Relaxed structures from a DFT study of these cases:
- the reaction Ga(NMe3)* + NMe3(g) → Ga(NMe3)2* at a top Ga atom (originally bonded to 5 F) on GaF3(01-12) at its fivefold site
- the reaction Ga(NMe3)2* + 3 F* → Ga vacancy + GaF3(NMe3)2(g) at a top Ga atom (originally bonded to 5 F) on GaF3(01-12) at its fivefold site
- the reaction Ga* + 3 F* → Ga vacancy + GaF3(g) at a top Ga atom (originally bonded to 5 F) on GaF3(01-12) at its fivefold site
- the reaction Ga* + 3 F* + 2 NMe3(g) → Ga vacancy + GaF3(NMe3)2(g) at a top Ga atom (originally bonded to 5 F) on GaF3(01-12) at its fivefold site
- the vacancy left by removing a top Ga atom (originally bonded to 5 F) and 3 F on GaF3(01-12) at its fivefold site
- the etch reaction GaF3(s) + 2 NMe3(g) → GaF3(NMe3)2(g) of bulk GaF3 (R-3c)
- a top Ga atom (originally bonded to 5 F) carrying 1 NMe3 on GaF3(01-12) at its fivefold site
- a top Ga atom (originally bonded to 5 F) carrying 2 NMe3 on GaF3(01-12) at its fivefold site

They can include metastable forms and reference structures, such as a clean host or a free molecule. Learned potentials proposed many of the starting structures, and made any amorphous part.

A slab (C6F144Ga48H18N2), relaxed in r2SCAN+rVV10 with the first 56 atoms held:
218
Lattice="14.2072 0 0 0.9766 14.1736 0 0 0 30" pbc="T T F"
F 6.819 0.623 6
F 13.922 0.623 6
F 3.511 4.167 6.001
F 10.614 4.166 6
F 7.306 7.71 6
F 14.411 7.71 6
F 3.999 11.253 6
F 11.103 11.253 6
F 2.131 0.551 7.268
F 9.235 0.551 7.268
F 4.355 1.89 7.332
F 11.459 1.89 7.331
F 5.927 4.095 7.269
F 13.031 4.095 7.268
F 1.047 5.433 7.332
F 8.151 5.433 7.331
F 2.62 7.638 7.269
F 9.723 7.638 7.268
F 4.843 8.977 7.332
F 11.947 8.977 7.331
F 6.415 11.182 7.269
F 13.519 11.181 7.269
F 1.536 12.52 7.332
F 8.639 12.52 7.331
Ga 0.254 0.226 7.605
Ga 7.357 0.226 7.605
Ga 4.05 3.77 7.606
Ga 11.153 3.77 7.605
Ga 0.742 7.313 7.606
Ga 7.846 7.313 7.605
Ga 4.538 10.857 7.606
Ga 11.642 10.857 7.605
Ga 3.792 0.278 8.02
Ga 10.896 0.278 8.02
Ga 0.484 3.821 8.02
Ga 7.588 3.821 8.02
Ga 4.28 7.365 8.02
Ga 11.384 7.365 8.02
Ga 0.973 10.908 8.02
Ga 8.076 10.908 8.02
F 7.137 2.047 8.249
F 14.241 2.047 8.249
F 2.252 3.317 8.225
F 9.355 3.317 8.225
F 3.829 5.591 8.25
F 10.933 5.591 8.249
F 6.048 6.86 8.226
F 13.151 6.86 8.225
F 7.626 9.134 8.249
F 14.729 9.134 8.25
F 2.74 10.403 8.226
F 9.844 10.403 8.225
F 4.318 12.678 8.249
F 11.421 12.678 8.249
F 6.536 13.947 8.225
F 13.639 13.947 8.225
F 4.552 3.431 9.503
F 11.654 3.453 9.473
F 1.245 7.037 9.458
F 8.39 6.966 9.451
F 5.056 10.548 9.474
F 12.159 10.538 9.462
F 1.756 14.072 9.462
F 8.849 14.07 9.472
F 3.434 0.83 9.733
F 10.504 0.891 9.705
F 7.25 4.408 9.726
F 14.376 4.396 9.722
F 3.98 7.989 9.697
F 10.927 7.975 9.688
F 7.687 11.51 9.71
F 14.819 11.543 9.709
F 13.282 8.009 10.666
F 1.048 2.224 10.844
F 6.301 7.961 10.785
F 1.527 9.422 10.816
F 10.035 11.522 10.847
F 5.764 0.843 10.903
F 12.867 0.895 10.858
F 8.13 2.23 10.893
F 9.597 4.443 10.948
F 4.83 5.7 10.881
F 11.886 5.795 10.873
F 8.615 9.329 10.889
F 12.376 12.891 10.86
F 2.525 4.435 10.983
F 2.964 11.548 10.969
F 5.299 12.822 10.957
Ga 0.475 0.489 11.205
Ga 7.578 0.457 11.222
Ga 11.404 4.012 11.246
Ga 8.069 7.536 11.187
Ga 0.885 7.637 11.215
Ga 4.749 11.05 11.24
Ga 11.845 11.114 11.201
Ga 4.292 3.962 11.308
Ga 4.562 7.498 11.443
Ga 11.631 7.589 11.422
Ga 4.016 0.429 11.507
Ga 11.125 0.493 11.461
Ga 0.744 4.015 11.525
Ga 7.843 4.007 11.498
Ga 1.184 11.12 11.506
Ga 8.302 11.098 11.464
F 2.707 7.206 11.659
F 9.318 0.052 11.837
F 13.119 3.544 11.778
F 14.592 5.866 11.752
F 9.812 7.164 11.835
F 4.273 9.358 11.839
F 11.315 9.412 11.832
F 6.51 10.668 11.849
F 13.573 10.75 11.848
F 0.901 12.962 11.838
F 2.211 0.034 11.859
F 3.752 2.243 11.887
F 10.817 2.306 11.855
F 6.053 3.544 11.852
F 7.553 5.835 11.852
F 8.031 12.918 11.866
F 14.619 8.317 12.804
F 0.105 1.12 12.994
F 7.2 1.086 13.008
F 7.652 8.188 12.977
F 11.412 11.773 12.972
F 11.234 4.64 13.083
F 5.106 7.122 13.11
F 4.371 11.564 13.124
F 11.644 0.124 13.221
F 1.127 3.666 13.226
F 4.014 4.471 13.247
F 12.214 7.248 13.175
F 8.432 3.66 13.253
F 8.819 10.76 13.256
F 1.648 10.883 13.333
F 5.507 14.146 13.278
H 2.614 6.192 13.389
H 3.693 8.298 13.799
H 1.997 8.82 13.764
H 0.957 6.621 13.855
C 1.923 6.296 14.211
F 4.971 2.271 14.287
F 10.151 8.217 14.278
F 9.581 1.053 14.447
F 12.05 2.449 14.405
F 6.341 4.542 14.435
F 8.741 6.003 14.427
C 2.819 8.524 14.395
F 6.693 11.612 14.433
F 2.511 1.014 14.467
F 12.443 9.629 14.466
F 13.783 11.789 14.496
F 2.048 13.096 14.521
F 9.123 13.069 14.543
Ga 8.413 7.779 14.561
Ga 0.687 0.708 14.66
Ga 7.79 0.719 14.689
H 1.844 5.345 14.693
Ga 11.991 11.409 14.653
Ga 11.704 4.218 14.808
Ga 4.908 11.482 14.839
Ga 4.574 3.923 14.925
Ga 11.953 7.836 14.966
Ga 4.313 0.676 15.083
Ga 11.401 0.716 15.052
Ga 8.113 4.228 15.081
H 4.426 6.681 15.084
N 2.427 7.323 15.148
H 3.044 9.287 15.119
Ga 8.529 11.303 15.073
Ga 1.318 11.398 15.194
F 13.215 0.221 15.304
F 11.491 5.98 15.348
F 6.168 0.226 15.416
F 10.008 3.811 15.397
F 8.115 9.382 15.419
F 5.362 9.698 15.443
F 10.375 10.907 15.406
F 11.812 13.067 15.448
F 7.644 2.384 15.479
F 13.453 4.35 15.52
F 6.766 7.255 15.482
F 13.718 7.432 15.501
F 2.641 3.748 15.569
F 3.257 11.134 15.569
F 0.777 9.655 15.75
F 4.873 13.093 15.68
F 0.581 2.157 15.755
C 3.629 6.839 15.841
Ga 0.949 3.923 16.386
H 3.488 5.91 16.389
Ga 5.463 8.132 16.352
F 4.896 4.491 16.542
F 11.082 1.347 16.648
F 4.044 1.514 16.597
Ga 1.063 7.868 16.57
F 11.362 8.363 16.551
F 7.9 4.884 16.683
H 3.698 7.57 16.72
F 8.049 11.72 16.697
F 1.188 5.737 16.809
F 1.02 12.085 16.78
F 2.541 8.608 17.427
H 12.474 6.956 17.656
H 12.917 9.345 17.804
F 0.669 3.473 18.039
F 5.67 8.29 18.037
N 14.283 7.833 18.343
H 13.643 5.821 18.402
C 13.201 6.813 18.446
H 14.492 9.943 18.411
C 13.709 9.195 18.534
H 1.514 6.595 19.279
H 12.704 6.945 19.409
C 1.038 7.559 19.45
H 1.784 8.343 19.492
H 13.287 9.263 19.539
H 14.68 7.521 20.384

A slab (C6F144Ga48H18N2), relaxed in r2SCAN+rVV10 with the first 56 atoms held:
218
Lattice="14.2072 0 0 0.9766 14.1736 0 0 0 30" pbc="T T F"
F 6.819 0.623 6
F 13.922 0.623 6
F 3.511 4.167 6.001
F 10.614 4.166 6
F 7.306 7.71 6
F 14.411 7.71 6
F 3.999 11.253 6
F 11.103 11.253 6
F 2.131 0.551 7.268
F 9.235 0.551 7.268
F 4.355 1.89 7.332
F 11.459 1.89 7.331
F 5.927 4.095 7.269
F 13.031 4.095 7.268
F 1.047 5.433 7.332
F 8.151 5.433 7.331
F 2.62 7.638 7.269
F 9.723 7.638 7.268
F 4.843 8.977 7.332
F 11.947 8.977 7.331
F 6.415 11.182 7.269
F 13.519 11.181 7.269
F 1.536 12.52 7.332
F 8.639 12.52 7.331
Ga 0.254 0.226 7.605
Ga 7.357 0.226 7.605
Ga 4.05 3.77 7.606
Ga 11.153 3.77 7.605
Ga 0.742 7.313 7.606
Ga 7.846 7.313 7.605
Ga 4.538 10.857 7.606
Ga 11.642 10.857 7.605
Ga 3.792 0.278 8.02
Ga 10.896 0.278 8.02
Ga 0.484 3.821 8.02
Ga 7.588 3.821 8.02
Ga 4.28 7.365 8.02
Ga 11.384 7.365 8.02
Ga 0.973 10.908 8.02
Ga 8.076 10.908 8.02
F 7.137 2.047 8.249
F 14.241 2.047 8.249
F 2.252 3.317 8.225
F 9.355 3.317 8.225
F 3.829 5.591 8.25
F 10.933 5.591 8.249
F 6.048 6.86 8.226
F 13.151 6.86 8.225
F 7.626 9.134 8.249
F 14.729 9.134 8.25
F 2.74 10.403 8.226
F 9.844 10.403 8.225
F 4.318 12.678 8.249
F 11.421 12.678 8.249
F 6.536 13.947 8.225
F 13.639 13.947 8.225
F 8.39 6.966 9.45
F 4.552 3.431 9.503
F 11.654 3.453 9.473
F 1.245 7.037 9.458
F 5.057 10.547 9.472
F 12.158 10.538 9.463
F 1.756 14.073 9.463
F 8.849 14.07 9.472
F 3.434 0.83 9.733
F 10.506 0.889 9.706
F 7.249 4.409 9.725
F 14.377 4.396 9.722
F 3.979 7.989 9.697
F 10.929 7.974 9.689
F 7.687 11.511 9.71
F 14.818 11.545 9.708
F 13.282 8.008 10.668
F 1.048 2.224 10.844
F 6.301 7.961 10.783
F 1.526 9.421 10.815
F 10.037 11.522 10.848
F 5.765 0.844 10.904
F 12.867 0.895 10.861
F 8.128 2.229 10.89
F 9.597 4.442 10.948
F 4.829 5.701 10.881
F 11.887 5.795 10.874
F 8.615 9.328 10.887
F 12.377 12.89 10.862
F 2.525 4.436 10.983
F 2.964 11.548 10.963
F 5.3 12.823 10.955
Ga 0.475 0.49 11.206
Ga 7.578 0.457 11.222
Ga 11.404 4.011 11.246
Ga 8.069 7.536 11.186
Ga 0.885 7.636 11.216
Ga 4.749 11.051 11.238
Ga 11.846 11.113 11.202
Ga 4.291 3.963 11.309
Ga 4.562 7.498 11.442
Ga 11.631 7.589 11.424
Ga 4.016 0.43 11.507
Ga 11.126 0.492 11.465
Ga 0.745 4.015 11.526
Ga 7.842 4.007 11.496
Ga 1.185 11.12 11.503
Ga 8.302 11.098 11.463
F 2.707 7.206 11.658
F 9.318 0.053 11.838
F 13.12 3.543 11.778
F 7.552 5.835 11.849
F 14.592 5.865 11.753
F 9.812 7.164 11.835
F 4.273 9.359 11.839
F 11.315 9.411 11.834
F 6.51 10.668 11.847
F 13.574 10.748 11.846
F 0.901 12.962 11.837
F 2.212 0.034 11.86
F 3.752 2.244 11.888
F 10.818 2.305 11.858
F 6.051 3.545 11.851
F 8.032 12.918 11.866
F 14.619 8.315 12.805
F 0.106 1.123 12.995
F 7.203 1.085 13.009
F 7.651 8.189 12.975
F 11.414 11.774 12.974
F 11.236 4.639 13.082
F 5.106 7.122 13.11
F 4.371 11.568 13.119
F 11.642 0.121 13.226
F 1.129 3.666 13.227
F 8.428 3.654 13.248
F 4.01 4.472 13.25
F 12.212 7.246 13.179
F 8.82 10.757 13.254
F 1.655 10.885 13.327
F 5.507 14.148 13.278
H 2.604 6.199 13.387
H 3.693 8.299 13.796
H 1.996 8.82 13.76
H 0.948 6.614 13.869
C 1.92 6.297 14.215
F 4.97 2.274 14.29
F 10.148 8.21 14.282
F 12.05 2.446 14.414
F 6.34 4.54 14.432
F 8.739 5.998 14.412
C 2.819 8.526 14.391
F 6.695 11.614 14.426
F 2.514 1.023 14.47
F 9.584 1.042 14.457
F 12.444 9.627 14.467
F 13.787 11.788 14.482
F 2.053 13.104 14.511
F 9.124 13.066 14.546
Ga 8.409 7.773 14.559
Ga 0.69 0.716 14.661
Ga 7.791 0.716 14.691
H 1.855 5.345 14.698
Ga 11.994 11.405 14.653
Ga 11.701 4.216 14.809
Ga 4.91 11.484 14.834
Ga 4.572 3.925 14.927
Ga 11.95 7.833 14.97
Ga 4.315 0.677 15.084
Ga 11.405 0.707 15.06
Ga 8.111 4.226 15.074
H 4.426 6.683 15.083
N 2.427 7.327 15.148
H 3.044 9.291 15.112
Ga 8.528 11.298 15.072
Ga 1.322 11.407 15.184
F 13.222 0.223 15.307
F 6.17 0.224 15.417
F 10.002 3.799 15.382
F 11.485 5.976 15.355
F 8.111 9.378 15.415
F 5.361 9.698 15.43
F 10.374 10.905 15.402
F 7.644 2.383 15.478
F 13.453 4.358 15.511
F 6.764 7.25 15.477
F 13.716 7.438 15.508
F 11.829 13.053 15.469
F 2.639 3.754 15.583
F 3.258 11.138 15.564
F 0.781 9.665 15.744
F 4.875 13.093 15.678
F 0.582 2.165 15.76
C 3.63 6.844 15.841
Ga 5.464 8.135 16.345
Ga 0.94 3.935 16.39
H 3.488 5.916 16.39
F 4.902 4.497 16.541
F 4.051 1.511 16.601
Ga 1.066 7.883 16.569
F 11.357 8.373 16.551
F 11.085 1.338 16.656
F 7.91 4.895 16.673
H 3.699 7.577 16.718
F 8.04 11.711 16.695
F 1.184 5.75 16.816
F 1.023 12.101 16.768
F 2.551 8.621 17.419
H 12.471 7.02 17.674
H 12.937 9.41 17.776
F 0.632 3.492 18.04
F 5.686 8.308 18.027
N 14.288 7.886 18.342
H 13.637 5.877 18.416
H 14.512 9.994 18.391
C 13.202 6.872 18.459
C 13.721 9.255 18.514
H 1.517 6.654 19.288
H 12.713 7.012 19.426
C 1.041 7.619 19.453
H 1.789 8.401 19.493
H 13.291 9.335 19.515
H 14.682 7.586 20.386

A slab (C6F144Ga48H18N2), relaxed in r2SCAN+rVV10 with the first 56 atoms held:
218
Lattice="14.2072 0 0 0.9766 14.1736 0 0 0 30" pbc="T T F"
F 6.819 0.623 6
F 13.922 0.623 6
F 3.511 4.167 6.001
F 10.614 4.166 6
F 7.306 7.71 6
F 14.411 7.71 6
F 3.999 11.253 6
F 11.103 11.253 6
F 2.131 0.551 7.268
F 9.235 0.551 7.268
F 4.355 1.89 7.332
F 11.459 1.89 7.331
F 5.927 4.095 7.269
F 13.031 4.095 7.268
F 1.047 5.433 7.332
F 8.151 5.433 7.331
F 2.62 7.638 7.269
F 9.723 7.638 7.268
F 4.843 8.977 7.332
F 11.947 8.977 7.331
F 6.415 11.182 7.269
F 13.519 11.181 7.269
F 1.536 12.52 7.332
F 8.639 12.52 7.331
Ga 0.254 0.226 7.605
Ga 7.357 0.226 7.605
Ga 4.05 3.77 7.606
Ga 11.153 3.77 7.605
Ga 0.742 7.313 7.606
Ga 7.846 7.313 7.605
Ga 4.538 10.857 7.606
Ga 11.642 10.857 7.605
Ga 3.792 0.278 8.02
Ga 10.896 0.278 8.02
Ga 0.484 3.821 8.02
Ga 7.588 3.821 8.02
Ga 4.28 7.365 8.02
Ga 11.384 7.365 8.02
Ga 0.973 10.908 8.02
Ga 8.076 10.908 8.02
F 7.137 2.047 8.249
F 14.241 2.047 8.249
F 2.252 3.317 8.225
F 9.355 3.317 8.225
F 3.829 5.591 8.25
F 10.933 5.591 8.249
F 6.048 6.86 8.226
F 13.151 6.86 8.225
F 7.626 9.134 8.249
F 14.729 9.134 8.25
F 2.74 10.403 8.226
F 9.844 10.403 8.225
F 4.318 12.678 8.249
F 11.421 12.678 8.249
F 6.536 13.947 8.225
F 13.639 13.947 8.225
F 4.597 3.445 9.451
F 11.667 3.439 9.47
F 1.237 7.021 9.521
F 8.325 7.031 9.506
F 5.069 10.538 9.463
F 12.16 10.534 9.453
F 1.715 14.102 9.517
F 8.853 14.078 9.463
F 3.424 0.887 9.71
F 10.536 0.85 9.719
F 7.217 4.427 9.707
F 14.282 4.443 9.679
F 10.998 7.941 9.707
F 3.932 8.004 9.697
F 7.697 11.5 9.713
F 14.781 11.535 9.69
F 2.478 4.412 10.79
F 13.354 7.954 10.827
F 1.529 9.328 10.809
F 2.947 11.521 10.841
F 5.766 0.914 10.854
F 1.026 2.206 10.903
F 8.117 2.25 10.861
F 9.578 4.422 10.872
F 11.942 5.75 10.93
F 4.851 5.808 10.87
F 10.045 11.531 10.87
F 12.39 12.847 10.912
F 5.312 12.887 10.879
F 12.883 0.847 10.977
F 6.261 8 10.954
F 8.599 9.335 10.962
Ga 7.566 0.482 11.209
Ga 4.279 4.031 11.184
Ga 11.383 3.97 11.241
Ga 4.747 11.117 11.2
Ga 11.848 11.074 11.207
Ga 0.478 0.436 11.332
Ga 0.944 7.573 11.349
Ga 8.076 7.555 11.307
Ga 0.718 4.001 11.383
Ga 1.194 11.051 11.416
Ga 11.112 0.446 11.496
Ga 4.031 0.495 11.481
Ga 7.833 4.024 11.469
Ga 11.646 7.543 11.466
Ga 4.506 7.586 11.453
Ga 8.296 11.128 11.482
F 2.251 0.017 11.833
F 9.293 0.039 11.836
F 3.741 2.331 11.835
F 10.807 2.257 11.822
F 13.152 3.51 11.779
F 6.011 3.609 11.825
F 7.507 5.837 11.842
F 2.767 7.098 11.817
F 9.836 7.07 11.795
F 11.315 9.38 11.783
F 13.597 10.65 11.8
F 6.483 10.71 11.842
F 7.983 12.96 11.825
F 0.462 5.774 11.856
F 4.219 9.41 11.853
F 0.926 12.861 11.868
F 3.884 4.726 12.948
F 7.203 1.147 12.979
F 11.063 4.46 13.016
F 0.699 8.109 13.032
F 11.468 11.626 13.027
F 4.338 11.757 12.974
F 1.372 3.658 13.133
F 7.687 8.121 13.11
F 4.569 0.178 13.248
F 0.224 1.001 13.152
F 8.353 3.684 13.228
F 12.26 7.377 13.229
F 1.735 10.603 13.183
F 8.817 10.874 13.246
F 11.563 0.093 13.267
F 4.948 7.304 13.319
F 10.098 8.483 13.896
F 13.447 4.676 14.21
F 13.807 11.591 14.346
F 2.029 12.954 14.32
F 2.496 1.135 14.404
F 6.275 4.661 14.401
F 8.583 6.053 14.4
F 6.705 11.78 14.417
F 12.001 2.432 14.505
F 4.792 2.544 14.482
F 5.381 9.592 14.522
F 9.104 13.157 14.495
F 9.56 1.063 14.579
Ga 4.484 4.328 14.616
Ga 7.736 0.785 14.684
Ga 12.008 11.329 14.734
Ga 4.927 11.404 14.655
Ga 11.613 4.229 14.799
Ga 8.526 7.882 14.804
Ga 0.858 4.046 14.855
F 10.998 5.975 14.896
Ga 1.445 11.326 14.865
Ga 0.762 0.575 14.96
Ga 11.49 7.763 14.957
F 12.336 9.507 15.048
Ga 4.217 0.743 15.103
Ga 11.389 0.692 15.109
Ga 8.104 4.302 15.057
Ga 5.089 7.778 15.11
Ga 8.493 11.42 15.083
F 13.167 0.124 15.283
F 2.716 4.064 15.269
F 3.28 10.868 15.319
F 6.085 0.321 15.368
F 7.55 2.457 15.42
F 9.89 3.753 15.379
F 8.049 9.595 15.371
F 10.332 10.96 15.426
F 0.377 2.421 15.457
F 4.384 5.982 15.455
F 11.905 12.984 15.509
F 4.736 13.057 15.451
F 6.809 7.425 15.58
H 14.708 8.016 15.757
H 1.9 6.963 16.073
F 12.819 7.153 16.071
F 9.915 7.828 16.136
F 0.66 5.057 16.358
F 0.885 10.774 16.412
F 12.368 4.501 16.497
C 1.277 7.76 16.467
F 4.175 8.349 16.474
F 1.251 0.129 16.59
F 3.984 1.397 16.706
F 7.679 4.843 16.665
H 1.904 8.625 16.667
F 8.099 11.96 16.7
F 11.131 1.237 16.758
Ga 13.415 5.832 17.531
H 0.279 2.735 17.712
N 0.686 7.316 17.769
H 13.445 8.851 17.755
H 12.182 2.951 18.124
H 2.247 5.97 18.251
C 14.238 8.492 18.404
H 1.484 3.758 18.525
F 12.122 6.517 18.535
H 2.617 7.676 18.541
H 0.771 9.283 18.539
C 0.52 3.263 18.629
C 1.839 6.913 18.612
N 13.667 4.256 18.932
C 12.364 3.525 19.027
H 11.565 4.246 19.179
H 0.577 2.535 19.442
H 13.809 8.195 19.358
H 1.528 6.827 19.649
H 12.421 2.843 19.879
C 13.926 4.837 20.271
H 0.736 5.211 20.321
H 13.211 5.636 20.46
H 13.812 4.058 21.028

A slab (C6F144Ga48H18N2), relaxed in r2SCAN+rVV10 with the first 56 atoms held:
218
Lattice="14.2072 0 0 0.9766 14.1736 0 0 0 30" pbc="T T F"
F 6.819 0.623 6
F 13.922 0.623 6
F 3.511 4.167 6.001
F 10.614 4.166 6
F 7.306 7.71 6
F 14.411 7.71 6
F 3.999 11.253 6
F 11.103 11.253 6
F 2.131 0.551 7.268
F 9.235 0.551 7.268
F 4.355 1.89 7.332
F 11.459 1.89 7.331
F 5.927 4.095 7.269
F 13.031 4.095 7.268
F 1.047 5.433 7.332
F 8.151 5.433 7.331
F 2.62 7.638 7.269
F 9.723 7.638 7.268
F 4.843 8.977 7.332
F 11.947 8.977 7.331
F 6.415 11.182 7.269
F 13.519 11.181 7.269
F 1.536 12.52 7.332
F 8.639 12.52 7.331
Ga 0.254 0.226 7.605
Ga 7.357 0.226 7.605
Ga 4.05 3.77 7.606
Ga 11.153 3.77 7.605
Ga 0.742 7.313 7.606
Ga 7.846 7.313 7.605
Ga 4.538 10.857 7.606
Ga 11.642 10.857 7.605
Ga 3.792 0.278 8.02
Ga 10.896 0.278 8.02
Ga 0.484 3.821 8.02
Ga 7.588 3.821 8.02
Ga 4.28 7.365 8.02
Ga 11.384 7.365 8.02
Ga 0.973 10.908 8.02
Ga 8.076 10.908 8.02
F 7.137 2.047 8.249
F 14.241 2.047 8.249
F 2.252 3.317 8.225
F 9.355 3.317 8.225
F 3.829 5.591 8.25
F 10.933 5.591 8.249
F 6.048 6.86 8.226
F 13.151 6.86 8.225
F 7.626 9.134 8.249
F 14.729 9.134 8.25
F 2.74 10.403 8.226
F 9.844 10.403 8.225
F 4.318 12.678 8.249
F 11.421 12.678 8.249
F 6.536 13.947 8.225
F 13.639 13.947 8.225
F 4.599 3.446 9.456
F 11.662 3.444 9.468
F 1.241 7.027 9.53
F 8.33 7.023 9.502
F 5.061 10.541 9.471
F 12.159 10.531 9.453
F 1.731 14.099 9.484
F 8.846 14.077 9.464
F 3.426 0.897 9.706
F 10.51 0.863 9.709
F 7.216 4.424 9.71
F 14.298 4.449 9.68
F 10.992 7.948 9.703
F 3.936 7.999 9.7
F 7.699 11.501 9.713
F 14.808 11.466 9.717
F 2.486 4.41 10.809
F 13.359 7.954 10.823
F 5.759 0.91 10.856
F 12.86 0.885 10.917
F 1.026 2.213 10.864
F 8.111 2.249 10.871
F 9.575 4.425 10.877
F 4.859 5.801 10.882
F 11.942 5.754 10.929
F 1.544 9.329 10.877
F 2.943 11.53 10.909
F 10.047 11.53 10.867
F 5.303 12.89 10.882
F 12.373 12.857 10.886
F 6.266 7.992 10.95
F 8.604 9.332 10.958
Ga 7.559 0.479 11.209
Ga 4.283 4.028 11.192
Ga 11.383 3.973 11.241
Ga 4.746 11.113 11.211
Ga 11.855 11.08 11.203
Ga 0.451 0.447 11.275
Ga 8.081 7.552 11.294
Ga 0.722 3.993 11.394
Ga 0.951 7.568 11.362
Ga 11.652 7.551 11.45
Ga 4.019 0.493 11.475
Ga 11.105 0.455 11.476
Ga 7.834 4.024 11.472
Ga 4.508 7.582 11.456
Ga 1.196 11.05 11.512
Ga 8.303 11.127 11.48
F 15.036 12.897 11.744
F 9.285 0.043 11.83
F 2.227 0.054 11.81
F 3.748 2.327 11.846
F 10.797 2.264 11.822
F 13.149 3.499 11.755
F 6.016 3.613 11.843
F 2.776 7.085 11.828
F 9.842 7.074 11.793
F 11.315 9.382 11.78
F 6.494 10.706 11.841
F 13.581 10.656 11.837
F 7.983 12.957 11.832
F 0.466 5.758 11.869
F 7.515 5.837 11.85
F 4.234 9.403 11.865
F 7.168 1.143 12.98
F 11.058 4.476 13.017
F 3.904 4.706 12.97
F 0.689 8.073 13.047
F 11.476 11.643 13.019
F 4.394 11.756 12.99
F 0.176 1.077 13.085
F 1.398 3.598 13.14
F 7.691 8.121 13.099
F 11.574 0.092 13.238
F 8.34 3.685 13.243
F 12.282 7.38 13.218
F 8.844 10.874 13.244
F 4.544 0.176 13.255
F 4.966 7.292 13.323
F 1.66 10.664 13.293
F 10.106 8.487 13.885
F 2.055 12.999 13.853
F 13.46 4.496 14.155
F 9.548 1.118 14.439
F 8.631 6.045 14.397
F 6.756 11.76 14.437
F 13.832 11.783 14.42
F 2.458 1.013 14.521
F 11.99 2.414 14.485
F 4.802 2.502 14.49
F 6.277 4.632 14.51
F 5.386 9.572 14.534
F 9.134 13.168 14.515
Ga 4.471 4.293 14.643
Ga 7.751 0.797 14.669
Ga 4.978 11.389 14.665
Ga 12.068 11.374 14.714
Ga 0.705 0.437 14.802
Ga 11.657 4.217 14.785
Ga 8.525 7.877 14.777
Ga 0.873 3.9 14.882
F 11.101 5.994 14.917
Ga 11.524 7.805 14.913
F 12.39 9.529 14.967
Ga 1.535 11.625 15.009
Ga 4.258 0.714 15.112
Ga 11.326 0.712 15.075
Ga 8.134 4.297 15.069
Ga 5.081 7.754 15.114
Ga 8.553 11.411 15.084
F 13.127 0.205 15.275
F 2.746 3.935 15.307
F 6.119 0.322 15.387
F 9.933 3.777 15.383
F 4.343 5.969 15.442
F 8.078 9.585 15.37
F 10.393 10.941 15.412
F 3.325 10.96 15.353
F 0.496 2.247 15.539
F 7.59 2.456 15.455
F 4.813 13.042 15.479
F 11.837 13.03 15.483
F 6.817 7.399 15.556
H 14.676 8.239 15.842
H 1.769 7.029 15.872
F 0.67 5.183 16.115
F 9.915 7.822 16.116
F 1.91 13.29 16.141
F 12.689 7.292 16.275
F 0.882 10.696 16.341
C 1.281 7.823 16.425
F 12.448 4.493 16.478
F 4.239 8.332 16.519
H 2.001 8.605 16.65
F 10.97 1.245 16.706
F 3.953 1.327 16.721
F 7.834 4.875 16.7
F 8.177 11.923 16.715
H 10.307 5.75 17.361
Ga 13.462 5.86 17.5
N 0.77 7.282 17.724
H 2.248 5.78 17.853
H 11.106 8.011 17.984
H 13.73 8.96 18.014
H 10.919 4.334 18.246
C 10.642 5.381 18.326
C 1.913 6.639 18.427
H 2.724 7.366 18.509
C 14.538 8.446 18.528
F 14.147 4.617 18.569
H 1.165 9.143 18.638
N 11.809 6.184 18.799
H 9.828 5.495 19.046
C 11.342 7.586 18.952
H 1.595 6.3 19.41
H 12.1 8.18 19.45
H 14.222 8.109 19.515
H 10.437 7.588 19.564
H 12.438 4.629 20.084
C 12.181 5.681 20.148
H 13.043 6.232 20.523
H 11.333 5.83 20.822
